o-Hf0.5Zr0.5O2(100)/a-Al2O3 heterostructure, Al atom (bonded to 5 O at 1.81 to 1.96 Å; 3.4 Å from the defect's centre; 2.3 Å into the amorphous Al2O3 from the interface) at interstitial O (charge +2; spin moment 2 μB; 0.6 Å into the amorphous Al2O3 from the interface) in a stack; HSE06 ΔSCF (remark: atoms' shifts narrowly missed their lab check; one small model of the interface; the alloy is an ordered stand-in; the mean of any spin-split line; a lower structure may be missing; the frozen core made Al's shifts 12% off in test molecules); Al 2p BE shift (reference: mean peak position inside the amorphous Al2O3, defect absent): 0.94 eV
Si3N4 on the polar faces of Al0.25Ga0.75N, Al atom (bonded to 1 H at 1.75 Å and 4 N at 1.93 to 2.00 Å; bonded to the added H; 3.2 Å into the Al0.25Ga0.75N from the interface at the metal face (0001) of Al0.25Ga0.75N) at interstitial H (charge -1; 2.6 Å into the Al0.25Ga0.75N from the interface at the metal face (0001) of Al0.25Ga0.75N) in a stack; PBEsol ΔSCF on HSE06 geometries (remark: atoms' shifts narrowly missed their lab check; one small model of the interface; the frozen core made Al's shifts 12% off in test molecules); Al 2p BE shift (reference: mean line position inside defect-free Al0.25Ga0.75N): -0.74 eV; Al 2p initial-state shift with respect to the average binding energy in the interior of the Al0.25Ga0.75N without the defect: -0.64 eV; contribution of final-state effects to the aluminum 2p XPS peak shift from the mean position inside the Al0.25Ga0.75N without the defect: -0.10 eV
amorphous Al2O3 between TaN(001) electrodes with 4.8 more O per nm², Al atom (bonded to 4 O at 1.74 to 1.84 Å; 2.0 Å from the defect's centre; 4.0 Å into the amorphous Al2O3 from the electrode's outer plane) at an O vacancy (2.0 Å into the amorphous Al2O3 from the electrode's outer plane) in a stack; LAK ΔSCF on r2SCAN geometries (remark: atoms' shifts narrowly missed their lab check; one small model of the interface; the stack has a lower, rebuilt form; includes a wider rearrangement of the stack; the shift's zero is unsure by a few tenths of an eV; the frozen core made Al's shifts 12% off in test molecules); Al 2p core-level shift relative to the mean binding energy 3 to 5.5 Å from the metal in defect-free amorphous Al2O3: 0.08 eV
2H-aluminium nitride, substitutional Ca on the Al site neighboring substitutional O on the N site (Ca_Al–O_N), charge 0, atom: Al with 3 N at 1.85 to 1.89 Å and 1 O at 1.88 Å, 1.9 Å from the defect; r2SCAN ΔSCF (remark: such values missed their lab check, which had only other elements); Al 2p binding energy shift with respect to the pristine bulk: 0.66 eV; initial-state component of the aluminum 2p XPS chemical shift, referenced to the defect-free host: 0.58 eV; final-state contribution to the Al 2p core-level shift relative to the perfect crystal: 0.08 eV